According to PBEsol ΔSCF on r²SCAN+rVV10 geometries, a C atom (bonded to 3 H and N; one of 2 alike) of intact adsorbed SiMe3(NMe2) on Pt(111) (clean surface) (coverage 0.94 per nm²) (remark: its lab check passed, but had no case like this) has a C 1s binding energy (referenced to the Fermi level, calibrated to one measured line) of 284.89 eV.
According to r²SCAN ΔSCF on r²SCAN+rVV10 geometries, a C atom (bonded to 4 C) of intact adsorbed tBuCOOH on bare Co(0001) (coverage 1.19 per nm²) (remark: its lab check passed, but had no case like this; the hole is probably overscreened in this small cell; a charge-transfer final state, so the main line may lie higher) has a C 1s binding energy (referenced to the Fermi level, calibrated to one measured line) of 286.07 eV.
At the HSE06 ΔSCF on r²SCAN+rVV10 geometries level, a C atom (in C2H6In; bonded to 3 H and In; one of 2 alike) of the adsorbed product of the step S-H* + InMe3 → S-InMe2* + CH4 on Ge(100)-(2×1) with every dimer capped by one SH and one H, the SH groups aligned on one side of the row (coverage 0.78 per nm²) (remark: its lab check passed, but had no case like this; the product may have lower forms) shows a C 1s BE (vs. E_vac of the adsorbate-free surface, one-point calibration to experiment) of 288.59 eV.
According to PBEsol ΔSCF on r²SCAN+rVV10 geometries, a C atom (in C2H6N; bonded to 3 H and N; one of 2 alike) of the adsorbed product of the step Sn(NMe2)4 → Sn(NMe2)3* + NMe2* on adsorbate-free wurtzite-type ZnO(10-10) (coverage 0.75 per nm²) (remark: its lab check passed, but had no case like this; the product may have lower forms) has a C 1s BE (vs. E_vac of the adsorbate-free surface, one-point calibration to experiment) of 290.09 eV.
According to HSE06 ΔSCF on r²SCAN+rVV10 geometries, a C atom (in C8H24N4Ta; bonded to 3 H and N; one of 8 alike) of the adsorbed product of the step O-H* + Ta(NMe2)5 → O-Ta(NMe2)4* + HNMe2 on hydroxylated (010) surface of β-Ga₂O₃ with OH densities of 5.8 nm⁻² (terminal) and 5.8 nm⁻² (bridging) (coverage 0.73 per nm²) (remark: its lab check passed, but had no case like this; the product may have lower forms) has a C 1s BE (vs. E_vac of the adsorbate-free surface, one-point calibration to experiment) of 290.23 eV.
According to HSE06 ΔSCF on r²SCAN+rVV10 geometries, a C atom (in CH3In; bonded to 3 H and In) of reacted InMe3 (split into CH3In (on Si) and 2 × CH3 (on Si)) on bare Si(111), with adatoms and rest atoms (2×2) (coverage 0.65 per nm²) (remark: its lab check passed, but had no case like this; the real surface's full reconstruction is left out; other products may be lower) has a C 1s BE (vs. E_vac of the adsorbate-free surface, one-point calibration to experiment) of 288.11 eV.
According to HSE06 ΔSCF on r²SCAN+rVV10 geometries, a C atom (in CHO2; bonded to H and 2 O) of reacted HCOOH (split into CHO2 (on Hf) and H (on O)) on pristine (001) facet of m-HfO₂ (coverage 0.95 per nm²) (remark: its lab check passed, but had no case like this; the surface is metastable, as it has a lower form; other products may be lower; less sure, as electrons probably drifted into a level that the hole pulls down) has a C 1s BE (vs. E_vac of the adsorbate-free surface, one-point calibration to experiment) of 295.22 eV.
At the RPBE ΔSCF on r²SCAN+rVV10 geometries level, a C atom (bonded to 4 C) of intact adsorbed dicobalt hexacarbonyl tert-butylacetylene on Cu(111) (clean surface) (coverage 0.67 per nm²) (remark: its lab check passed, but had no case like this; partly dissociated, with a bond stretched by over 18%) shows a C 1s binding energy (referenced to the Fermi level, calibrated to one measured line) of 284.68 eV.
At the PBEsol ΔSCF on r²SCAN+rVV10 geometries level, a C atom (bonded to H, 2 C and O) of intact adsorbed iPrOH on bare Ta(110) (coverage 0.81 per nm²) (remark: at best metastable, as a reacted form is lower) shows a C 1s binding energy (referenced to the Fermi level, calibrated to one measured line) of 286.60 eV.
At the r²SCAN ΔSCF on r²SCAN+rVV10 geometries level, a C atom (bonded to 3 H and C; one of 3 alike) of intact adsorbed Sc(MeCp)3 on low-cristobalite SiO₂ (101) facet terminated by single silanols at 4.9/nm² (coverage 0.61 per nm²) (remark: its lab check passed, but had no case like this; partly dissociated, with a bond stretched by over 18%) shows a C 1s BE (vs. E_vac of the adsorbate-free surface, one-point calibration to experiment) of 290.09 eV.
At the r²SCAN ΔSCF on r²SCAN+rVV10 geometries level, a C atom (bonded to H, 2 C and Mo; one of 4 alike) of intact adsorbed Mo(C6H6)2 on bare Mo(110) (coverage 0.89 per nm²) (remark: its lab check passed, but had no case like this; partly dissociated, with a bond stretched by over 18%) shows a C 1s binding energy (referenced to the Fermi level, calibrated to one measured line) of 283.98 eV.
According to r²SCAN ΔSCF on r²SCAN+rVV10 geometries, a C atom (bonded to 3 H and N; one of 8 alike) of intact adsorbed Zr(NMe2)4 on 4H-SiC(0001) with each outermost Si capped by one OH (coverage 1.02 per nm²) (remark: its lab check passed, but had no case like this; an idealized termination; at best metastable, as a reacted form is lower) has a C 1s BE (vs. E_vac of the adsorbate-free surface, one-point calibration to experiment) of 290.28 eV, a C 1s CLS relative to the substrate component of 2.63 eV, a ΔBE_initial(C 1s) vs. substrate peak of 0.87 eV and a final-state (screening) contribution to the C 1s binding energy shift from the substrate line of 1.76 eV.
According to RPBE ΔSCF on r²SCAN+rVV10 geometries, a C atom (in C8H23N2Si; bonded to 2 H, N and C; C-N 1.50 Å, C-C 1.51 Å; one of 2 alike) of reacted SiH2(NEt2)2 (turned into C8H23N2Si (with H from the slab, on Ru)) on H/Ru(0001) (1 ML, fcc hollow) (coverage 0.63 per nm²) (remark: its lab check passed, but had no case like this; other products may be lower) has a C 1s binding energy (referenced to the Fermi level, calibrated to one measured line) of 286.60 eV.
At the RPBE ΔSCF on r²SCAN+rVV10 geometries level, a C atom (in C5MoO5; bonded to O and Mo; one of 2 alike) of reacted Mo(CO)6 (split into C5MoO5 (on Ni) and CO (on Ni)) on Ni(111) (clean surface) (coverage 1.20 per nm²) (remark: its lab check passed, but had no case like this; other products may be lower) shows a C 1s binding energy (referenced to the Fermi level, calibrated to one measured line) of 285.38 eV.
At the r²SCAN ΔSCF on r²SCAN+rVV10 geometries level, a C atom (bonded to H, O and 2 C) of intact adsorbed AlMe2(OiPr) on distorted form of the adsorbate-free c-TaN(100) surface (coverage 0.65 per nm²) (remark: its lab check passed, but had no case like this; the thin slab distorts; the surface is metastable, as it has a lower form; the slab is probably too thin, so it may be 0.4 eV off; the hole is probably overscreened in this small cell) shows a C 1s binding energy (referenced to the Fermi level, calibrated to one measured line) of 287.44 eV.
According to r²SCAN ΔSCF on r²SCAN+rVV10 geometries, a C atom (in C2H5Ga; bonded to 3 H and C) of reacted GaEt3 (split into C2H5Ga (on Ir) and 2 × C2H5 (on Ir)) on Ir(111) (clean surface) (coverage 0.98 per nm²) (remark: its lab check passed, but had no case like this; other products may be lower; a charge-transfer final state, so the main line may lie higher) has a C 1s binding energy (referenced to the Fermi level, calibrated to one measured line) of 284.46 eV.
According to PBEsol ΔSCF on r²SCAN+rVV10 geometries, a C atom (in C5H5Mg; bonded to H, 2 C and Mg; one of 5 alike) of the adsorbed product of the step O-H* + MgCp2 → O-Mg(C5H5)* + CpH on hydroxylated (001) face of anatase-phase TiO₂ bearing 4.7 terminal OH groups per square nanometer (coverage 0.78 per nm²) (remark: its lab check passed, but had no case like this; the real surface's full reconstruction is left out; the product may have lower forms) has a C 1s BE (vs. E_vac of the adsorbate-free surface, one-point calibration to experiment) of 288.79 eV.
According to RPBE ΔSCF on r²SCAN+rVV10 geometries, a C atom (bonded to 3 H and B, and to Ti of the surface; one of 2 alike) of intact adsorbed BMe3 on pristine TiN (100) facet (coverage 0.86 per nm²) (remark: its lab check passed, but had no case like this; the hole is probably overscreened in this small cell) has a C 1s binding energy (referenced to the Fermi level, calibrated to one measured line) of 284.62 eV.
At the PBEsol ΔSCF on r²SCAN+rVV10 geometries level, a C atom (in CH3AlCl; bonded to 3 H and Al) of the adsorbed product of the step O-H* + AlMe2Cl → O-AlMeCl* + CH4 on hydroxylated monoclinic ZrO2(-111), with 4.5 bridging OH per nm² (coverage 0.75 per nm²) (remark: its lab check passed, but had no case like this; the product may have lower forms) shows a C 1s BE (vs. E_vac of the adsorbate-free surface, one-point calibration to experiment) of 288.28 eV.
According to PBEsol ΔSCF on r²SCAN+rVV10 geometries, a C atom (in C12H33N4Zr; bonded to 3 H and C; C-C 1.51 Å) of reacted Zr(NEtMe)4 (turned into C12H33N4Zr (with H from the slab, on O)) on β-Si₃N₄(0001) surface with 6.0 OH and 6.0 NH groups per nm² (coverage 0.67 per nm²) (remark: its lab check passed, but had no case like this; the surface is metastable, as it has a lower form; other products may be lower) has a C 1s BE (vs. E_vac of the adsorbate-free surface, one-point calibration to experiment) of 290.62 eV.
According to PBEsol ΔSCF on r²SCAN+rVV10 geometries, a C atom (bonded to O and 2 C, and to O of the surface) of intact adsorbed acetylacetone (enol) on clean (0001) surface of hexagonal La₂O₃ (coverage 0.83 per nm²) (remark: its lab check passed, but had no case like this; at best metastable, as a reacted form is lower; a little less sure, as it converged slowly) has a C 1s BE (vs. E_vac of the adsorbate-free surface, one-point calibration to experiment) of 292.29 eV.
At the PBEsol ΔSCF on r²SCAN+rVV10 geometries level, a C atom (bonded to 3 H and C) of intact adsorbed EtOH on bare Si0.5Ge0.5(100), with buckled dimers (p(2×2)) (coverage 0.82 per nm²) (remark: one random arrangement of the alloy) shows a C 1s BE (vs. E_vac of the adsorbate-free surface, one-point calibration to experiment) of 290.66 eV.
According to r²SCAN ΔSCF on r²SCAN+rVV10 geometries, a C atom (in C8H23HfN4; bonded to 3 H and N; one of 7 alike) of reacted Hf(NMe2)4 (split into C8H23HfN4 (on C) and H (on C)) on symmetrically dimerized bare diamond(100)(2×1) surface (coverage 0.99 per nm²) (remark: its lab check passed, but had no case like this; other products may be lower) has a C 1s BE (vs. E_vac of the adsorbate-free surface, one-point calibration to experiment) of 291.06 eV, a C 1s CLS relative to the substrate component of 0.11 eV, a ΔBE_initial(C 1s) vs. substrate peak of -1.06 eV and a final-state (screening) contribution to the C 1s binding energy shift from the substrate line of 1.17 eV.
At the PBEsol ΔSCF on r²SCAN+rVV10 geometries level, a C atom (bonded to 3 H and C; 2.7 Å above the adsorbate-free surface's top heavy atom) of intact adsorbed AlEt3 on pristine GaAs (110) facet (coverage 0.74 per nm²) (remark: its lab check passed, but had no case like this; partly dissociated, with a bond stretched by over 18%) shows a C 1s BE (vs. E_vac of the adsorbate-free surface, one-point calibration to experiment) of 289.91 eV.